r2SCAN+D4 run on monoclinic Ca3Ag2Zn7 [C2/m] finished: density of electronic states g(E) within roughly 0.4 eV on either side of the Fermi level = 0.424 states/eV per atom
mBEEF run on TiPdSi [P-62m] finished: density of electronic states g(E) within roughly 0.4 eV on either side of the Fermi level = 0.566 states/eV per atom
DFT (PBEsol) run on Ag2CdGeS4 [Pmn21] finished: cell volume per atom = 22.3 Å³/atom
SevenNet-l3i5 (machine-learned potential) run on cubic NaCrF6(001) surface [Fm-3m], film thickness 4.1 Å finished: surface energy γ = 0.12 J/m²
DFT (r2SCAN) run on lanthanum iron garnet (La3Fe5O12), Sr_La, 1 out of 12 finished: calculated max. energy gap near EF = 0.856 eV, calculated energy gap between occupied and unoccupied states = 0.000 eV
optPBE-vdW run on triclinic Cd3B2O6 [P-1], Va_B⁰ (site 1 of 2), 44-atom cell, chemical potentials of the pure elements (remark: doubtful: it includes the strain energy of another functional's geometry) finished: formation enthalpy = 8.86 eV
SOGGA run on orthorhombic Fe2Pt3Ni3 [Pmmm], Ni_Fe⁰, 32-atom supercell finished: density of electronic states g(E) within roughly 0.4 eV on either side of the Fermi level = 1.024 states/eV per atom, spin polarization near EF = -44.10 %, net magnetic moment of the simulation cell (spin only) = 35.21 Bohr magnetons, maximum atom-resolved spin moment = 3.096 Bohr magnetons
HSE12 run on hexagonal lithium peroxide (LiO) [P-6m2], (11-20) face, film thickness 7.8 Å finished: E_vac − E_CBM = 1.02 eV
DFT (PBEsol) run on Sc6In2O [Fm-3m], (111) surface, 15.4 Å film finished: surface energy γ = 1.39 J/m²
hybrid DFT (HSE06) run on cubic MnRuNiAl(110) surface [F-43m], film thickness 6.2 Å finished: density of electronic states g(E) within roughly 0.2 eV on either side of the Fermi level = 0.294 states/eV per atom, spin polarization near EF = 10.40 %, maximum atom-resolved spin moment = 4.239 Bohr magnetons
r2SCAN+rVV10 run on trigonal HfSnS4 [P3m1], Nb_Hf (site 1 of 2), 1 out of 6 finished: net magnetic moment of the simulation cell (spin only) = 1 Bohr magnetons, maximum atom-resolved spin moment = 0.596 Bohr magnetons
DFT (PBEsol) run on Zr3Au2Zn4, (001) film, about 14 Å thick ({10-11} on the underlying hexagonal axes) finished: work function φ = 4.26 eV